DFT results

compound, space group, case, method, result
Sc₂Si₄O₁₁, C2, -, an optimally tuned hybrid, calculated band gap 8.10 eV
ThLa₃Si₈, C222, -, r2SCAN, net moment 0.00 μB/atom
Sn₅CuNi₄Ti₄Sc, R3m, -, HSE06, energy of formation -0.57 eV/atom
Mo₅Si₂As, Fmmm, -, r2SCAN, net moment 0.00 μB/atom
Rh₂Sb, Fm-3m, (111) facet, r2SCAN, surface energy 1.47 J/m2
zircon-type yttrium arsenate, -, temperature: 300, Boltzmann equation in r²SCAN, "mean lattice thermal conductivity at 300 K by the Boltzmann equation in r2SCAN 13.38 W/(m K); lattice thermal conductivity in its worst direction at 300 K by the Boltzmann equation in r2SCAN 11.08 W/(m K); ratio of the best direction's lattice thermal conductivity to the worst's at 300 K by the Boltzmann equation in r2SCAN 1.62; mean width of the phonons, as a share of their frequency, at 300 K by the Boltzmann equation in r2SCAN 1.22 %; share of the lattice thermal conductivity that is tunnelling between modes at 300 K by the Boltzmann equation in r2SCAN 3.31 %"
AlGa₁₂InN₁₄, R3, -, r2SCAN, shear modulus 107 GPa; Young's modulus 271 GPa
AsPo₂, P2₁/c, -, HSE06, calculated band gap 0.26 eV